compound	space group	functional	remark	mixing enthalpy with respect to I4/mcm Ca2Ag and I4/mcm Ca2Zn [meV/atom]
tetragonal AgZnCa4	I422, no. 97	HSE	doubtful: the cell and its end members may not have kept one structure	3.154